| Crystal | Symmetry | Case | Theory | Average DOS within approximately ±0.4 eV of the Fermi level [states/eV per atom] |
|---|---|---|---|---|
| cubic Yb4As3 | - | - | HSE12s | 0.552 |
| Sn3CuAu2 | P21/m, monoclinic | Pd_Cu defect, 1 in 4 | r²SCAN | 0.340 |
| ZrMg14Ca | P-6m2, hexagonal | neutral Ca_Mg defect (next to 2 Ca and 10 Mg), 32-atom cell | r²SCAN | 0.527 |
| Ti3Zr2C5 | R-3m, rhombohedral | neutral v_Zr defect, 40-atom cell | HSE03 | 0.231 |
| CuAg2SbTe4 | I-42m, tetragonal | - | r²SCAN+rVV10 | 0.402 |
| PtIr9W2 | P4/mmm, tetragonal | neutral Ir_Pt defect, 48-atom cell | PBEsol | 0.688 |
| NiYSi | I41md, tetragonal | Co_Ni defect, 1 in 10 | LDA | 0.749 |
| CaAg5F8 | I-4 | Cl substituting for F (2-fold site), 1 in 16 | HSE12s | 0.219 |